First-principles data

compound, symmetry, functional, formation energy [eV/atom]
Fe2 O3 Pr2 S2, "I4/mmm, tetragonal", DFT-r2SCAN, -2.24